DFT results

| Formula | Space group | Functional | Surface energy [J/m2] |
|---|---|---|---|
| Cd1 Cu1 I3(0001) | P-31m | r²SCAN+rVV10 | 0.11 |